DFT results

1. silicon (Si), Pt-Li pair (Pt<sub>Si</sub>–Li<sub>i</sub>), charge 0, spin 1/2, about C1 symmetry, nucleus: Si with 4 Si at 2.35 to 2.36 Å, 3.86 Å from the atom with the most spin, mean of 2 alike: PBEsol on HSE06 geometries (remark: the ground state is unsure; the isotropic part lacks core polarization) ²⁹Si isotropic hf coupling (A<sub>xx</sub> + A<sub>yy</sub> + A<sub>zz</sub>)/3 -19.4 MHz, ²⁹Si dipolar hyperfine coupling T (A∥ = a<sub>iso</sub> + 2T) -2.89 MHz
2. 4H-silicon carbide, Mg-Si pair (MgSi–SiC), 4H polytype, charge -1, spin 1/2, on the quasi-cubic site of C and the quasi-cubic site of Si, about C3v symmetry, nucleus: Si with 3 Si at 2.17 Å and 1 Mg at 2.40 Å, part of the defect and with the most spin: DFT-HSE06 (remark: the isotropic part lacks core polarization) ²⁹Si isotropic hf coupling (A<sub>xx</sub> + A<sub>yy</sub> + A<sub>zz</sub>)/3 -292 MHz, ²⁹Si dipolar hyperfine coupling T (A∥ = a<sub>iso</sub> + 2T) -62.5 MHz